First-principles data

MACE-MPA-0 (machine-learned potential) run on rutile-type ZrO2 finished: shear modulus (Hill average) = 86.14 GPa, Young's modulus (Hill average) = 225.4 GPa, elastic constant C11 = 237.6 GPa, elastic constant C12 = 165.6 GPa, elastic constant C13 = 144.7 GPa, elastic constant C33 = 418.1 GPa; vs experiment: ZrO2 (baddeleyite, P21/c): shear modulus 97 GPa; ZrO2 (phase not stated): Young's modulus 200 GPa
MACE-MPA-0 (machine-learned potential) run on Al2 Hf1 O6 Pb1 [P4/mmm] finished: shear modulus (Hill average) = 102.3 GPa, Young's modulus (Hill average) = 255.6 GPa, elastic constant C11 = 286.6 GPa, elastic constant C12 = 143.2 GPa, elastic constant C13 = 105.7 GPa, elastic constant C33 = 254.3 GPa
MACE-MPA-0 (machine-learned potential) run on ordered Hf0.25Zr0.25Ti0.5S2 [Pm] finished: shear modulus (Hill average) = 33.07 GPa, Young's modulus (Hill average) = 86.21 GPa
PET-MAD-S 1.6 (machine-learned potential) run on Al2 N1 P1 [P-4m2] finished: shear modulus (Hill average) = 67.77 GPa, Young's modulus (Hill average) = 174.0 GPa, elastic constant C11 = 240.2 GPa, elastic constant C12 = 63.22 GPa, elastic constant C13 = 112.1 GPa, elastic constant C33 = 158.0 GPa
MEAM (force field) run on B1 AlN finished: shear modulus (Hill average) = 214.8 GPa, Young's modulus (Hill average) = 511.8 GPa, energy relative to the wurtzite structure = 66.22 meV/atom; vs experiment: AlN (P63mc): shear modulus 128 GPa (isotropic average), Young's modulus 330 GPa (substrate ceramic)
PET-OMAD-S (machine-learned potential) run on Al1 Cu1 La2 [P4/mmm] (remark: doubtful: it relaxed to a cell whose proportions differ from the given one's by over 8%) finished: shear modulus (Hill average) = 15.75 GPa, Young's modulus (Hill average) = 43.25 GPa, elastic constant C11 = 59.96 GPa, elastic constant C12 = 50.74 GPa, elastic constant C13 = 55.64 GPa, elastic constant C33 = 81.63 GPa
PBE run on Ag6SiMoO8 [R3] finished: shear modulus (Hill average) = 10.97 GPa, Young's modulus (Hill average) = 30.40 GPa, elastic constant C11 = 52.85 GPa, elastic constant C12 = 29.97 GPa, elastic constant C13 = 47.66 GPa
MACE-MPA-0 (machine-learned potential) run on GdHgAl [P63/mmc] finished: shear modulus (Hill average) = 42.76 GPa, Young's modulus (Hill average) = 104.7 GPa, elastic constant C11 = 148.1 GPa, elastic constant C12 = 40.67 GPa, elastic constant C13 = 42.48 GPa, elastic constant C33 = 65.22 GPa
PET-OMat-S (machine-learned potential) run on Co1 Ni1 Ru2 Si8 [Cm] finished: shear modulus (Hill average) = 55.53 GPa, Young's modulus (Hill average) = 149.4 GPa, Poisson's ratio (Hill average) = 0.345, longitudinal speed of sound in a polycrystal = 6.581 km/s, transverse speed of sound in a polycrystal = 3.199 km/s, elastic Debye temperature = 445.2 K
GFN1-xTB (tight binding) run on SnGe [P63mc] finished: shear modulus (Hill average) = 23.17 GPa, Young's modulus (Hill average) = 62.13 GPa, energy relative to the P3m1 structure = -32.59 meV/atom, Poisson's ratio (Hill average) = 0.341, Vickers hardness (empirical estimate) = 3.499 GPa, longitudinal speed of sound in a polycrystal = 4.133 km/s
PET-OMat-S (machine-learned potential) run on B4 N3 P1 [Cm] finished: shear modulus (Hill average) = 237.9 GPa, Young's modulus (Hill average) = 552.6 GPa, Poisson's ratio (Hill average) = 0.161, Vickers hardness (empirical estimate) = 35.93 GPa, longitudinal speed of sound in a polycrystal = 13.41 km/s, transverse speed of sound in a polycrystal = 8.522 km/s
MACE-MPA-0 (machine-learned potential) run on O6 Sn1 Ti1 Zn2 [C2/m] finished: shear modulus (Hill average) = 66.37 GPa, Young's modulus (Hill average) = 168.9 GPa
MACE-MPA-0 (machine-learned potential) run on ordered Ba0.5Sr0.5RuO3 [Fm-3m] finished: shear modulus (Hill average) = 60.96 GPa, Young's modulus (Hill average) = 162.8 GPa, elastic constant C11 = 230.1 GPa, elastic constant C12 = 132.2 GPa, elastic constant C44 = 70.56 GPa, Poisson's ratio (Hill average) = 0.335
PET-OMat-S (machine-learned potential) run on Fe2 Ni1 Pt1 [Pmm2] finished: shear modulus (Hill average) = 79.76 GPa, Young's modulus (Hill average) = 205.0 GPa, Poisson's ratio (Hill average) = 0.285, longitudinal speed of sound in a polycrystal = 4.704 km/s, transverse speed of sound in a polycrystal = 2.579 km/s, elastic Debye temperature = 367.4 K
SevenNet-0 (machine-learned potential) run on Mg1 Te1 [F-43m] finished: shear modulus (Hill average) = 11.94 GPa, Young's modulus (Hill average) = 32.18 GPa, elastic constant C11 = 45.76 GPa, elastic constant C12 = 30.02 GPa, elastic constant C44 = 15.78 GPa, Poisson's ratio (Hill average) = 0.348
SevenNet-l3i5 (machine-learned potential) run on Ba1 Mg4 Si3 [P4/mmm] finished: shear modulus (Hill average) = 22.59 GPa, Young's modulus (Hill average) = 59.11 GPa, elastic constant C11 = 83.40 GPa, elastic constant C12 = 34.58 GPa, elastic constant C13 = 37.32 GPa, elastic constant C33 = 77.45 GPa
LDA run on SnBrI [P3m1] finished: shear modulus (Hill average) = 9.57 GPa, Young's modulus (Hill average) = 24.84 GPa, elastic constant C11 = 37.78 GPa, elastic constant C12 = 13.09 GPa, elastic constant C13 = 14.59 GPa
PET-MAD-S 1.6 (machine-learned potential) run on Hf2 Rh1 [I4/mcm] finished: shear modulus (Hill average) = 28.22 GPa, Young's modulus (Hill average) = 78.98 GPa, elastic constant C11 = 184.8 GPa, elastic constant C12 = 131.8 GPa, elastic constant C13 = 83.93 GPa, elastic constant C33 = 207.1 GPa
MACE-MPA-0 (machine-learned potential) run on N3 Nb1 Ti2 [Cmcm] finished: shear modulus (Hill average) = 130.4 GPa, Young's modulus (Hill average) = 336.6 GPa, highest zone-centre vibration of the computed cell = 545.5 cm⁻¹, energy relative to the I4/mmm order = 2.033 meV/atom, Poisson's ratio (Hill average) = 0.290, longitudinal speed of sound in a polycrystal = 8.315 km/s
MACE-MPA-0 (machine-learned potential) run on hexagonal close-packed Tc finished: shear modulus (Hill average) = 87.19 GPa, Young's modulus (Hill average) = 237.9 GPa, energy relative to the fcc structure = -84.30 meV/atom, Poisson's ratio (Hill average) = 0.364, longitudinal speed of sound in a polycrystal = 6.071 km/s, transverse speed of sound in a polycrystal = 2.805 km/s; vs experiment: shear modulus 123 GPa (hcp, polycrystal, 298 K), Young's modulus 318 GPa (hcp, polycrystal, 298 K), Poisson's ratio 0.31 (hcp), longitudinal speed of sound 6220 m/s (hcp, polycrystal, 298 K), transverse speed of sound 3270 m/s (hcp, polycrystal, 298 K)
PET-OMat-S (machine-learned potential) run on MnPt2Ni9 [Cmmm] finished: shear modulus (Hill average) = 84.82 GPa, Young's modulus (Hill average) = 221.3 GPa
MACE-MPA-0 (machine-learned potential) run on C4 Cr3 Ta3 [P3m1] finished: shear modulus (Hill average) = 106.5 GPa, Young's modulus (Hill average) = 279.6 GPa, elastic constant C11 = 428.3 GPa, elastic constant C12 = 173.1 GPa, elastic constant C13 = 164.4 GPa, elastic constant C33 = 382.4 GPa
PET-OMAD-S+D3(BJ) (machine-learned potential) run on Ga2PAs [P3m1] finished: shear modulus (Hill average) = 40.77 GPa, Young's modulus (Hill average) = 104.1 GPa, elastic constant C11 = 137.7 GPa, elastic constant C12 = 58.47 GPa, elastic constant C13 = 35.60 GPa, elastic constant C33 = 164.6 GPa
PET-OMAD-S (machine-learned potential) run on Ge2 Pb2 Sn1 [R3m] finished: shear modulus (Hill average) = 11.63 GPa, Young's modulus (Hill average) = 31.73 GPa, elastic constant C11 = 51.87 GPa, elastic constant C12 = 29.97 GPa, elastic constant C13 = 31.34 GPa, elastic constant C33 = 64.77 GPa